Simulation summary

WMo in R3, neutral W-on-Mo antisite (14-fold site), 32-atom cell, Mo-rich
functional: GGA-PBEsol
E_f: -0.17 eV

MnFe2Co2Ni7 in P-4m2, neutral C interstitial, 48-atom cell, from the pure elements
functional: GGA-PBEsol
E_f: 0.26 eV

Mg2Pb5S4Se3 in R3m, #160, neutral selenium interstitial, relative to the pure elements, supercell of 42 atoms
functional: HSE
E_f: 1.50 eV

Al4Ba2Ga3Mg in P-4m2, #115, neutral missing gallium atom (5-fold site), relative to the pure elements, supercell of 30 atoms
functional: r2SCAN+SOC
remark: doubtful: it includes the strain energy of another functional's geometry
E_f: 2.12 eV

BP2Ti6 in P-62m, #189, neutral missing titanium atom (12-fold site), relative to the pure elements, supercell of 27 atoms
functional: PET-MAD-S 1.6 (machine-learned potential)
E_f: 3.07 eV

Al2Cu2PtRhTi2 in P-4m2, #115, neutral aluminum antisite on the copper site (site 2 of 2), relative to the pure elements, supercell of 32 atoms
functional: r²SCAN
E_f: -0.21 eV

MoRh9Ta2 in P4/mmm, #123, neutral missing molybdenum atom, relative to the pure elements, supercell of 48 atoms
functional: r²SCAN
E_f: 2.16 eV

tungsten diarsenide in C2/m, #12, neutral tungsten antisite on the arsenic site (8-fold site), 36-atom simulation cell, As-rich chemical potentials
functional: HSE
remark: doubtful: it includes the strain energy of another functional's geometry
E_f: 2.89 eV